HSE gives orthorhombic NaK₂RbH₄ [Cmcm, No. 63] a calculated minimum direct energy gap of 4.30 eV and a calculated band gap including spin-orbit coupling of 4.29 eV.